Formula	Space group	Method	Result
Ca2Cu3Ga4Si	#115	r2SCAN meta-GGA	volume 17.4 Å³ per atom
Sc6Au5Ga	#65	r2SCAN meta-GGA	states at the Fermi level 0.56 per eV per atom
MgCr3(SO4)6	#1	HSE06 hybrid DFT	computed least direct gap 1.09 eV
Ca4Sb2S	#139	r²SCAN+rVV10 shifted to the HSE06 gap	refractive index at 589 nm (across c) 3.76; refractive index at 589 nm (along c) 3.18
BaSr2S3	P-3m1	r²SCAN+rVV10 shifted to the HSE06 gap	refractive index at long wavelengths 2.09; electronic permittivity 4.36; refractive index at 589 nm 2.17; birefringence at long wavelengths 0.004; birefringence at 589 nm 0.005; Abbe number 17
Ca4Ti3SnSi4O20	#2	r2SCAN meta-GGA	mean Bader charge (Ca) 1.64 e; mean Bader charge (Ti) 2.40 e; mean Bader charge (Sn) 2.66 e; mean Bader charge (Si) 3.31 e; mean Bader charge (O) -1.48 e
La(CN2)F	#63	r²SCAN + spin-orbit coupling	r2SCAN gap with the coupling 3.13 eV
HfTiON2	I4mm	r²SCAN + spin-orbit coupling	valence spin splitting 8 meV; conduction spin splitting 0.00 meV; conduction spin splitting coefficient α 0.07 eV Å